Calculated properties

V_Ga close to the coherent Al₀.₅Ga₀.₅N/GaN(0001) heterointerface, Al₀.₅Ga₀.₅N strained to GaN, 6.2 Å into the GaN from interface 1 (Ga-face (0001) GaN against Al₀.₅Ga₀.₅N), site bonded to 4 N
functional: TASK
remark: one site in one model; the defect moves or rebonds away from this site; a broken-symmetry spin state; the same calculation in HSE06 missed its lab check
defect effective U parameter centered on charge state +2: -0.75 eV
defect effective U parameter centered on charge state +1: 0.37 eV

Ga vacancy near the SiO₂ interface on both polar faces of Al₀.₂₅Ga₀.₇₅N, 3.2 Å into the Al₀.₂₅Ga₀.₇₅N from interface 1, the metal face, (0001), of Al₀.₂₅Ga₀.₇₅N against SiO₂, site bonded to 4 N
functional: HSE06
remark: one site in one model; a broken-symmetry spin state; this method missed its lab check
defect effective U parameter centered on charge state 0: 0.63 eV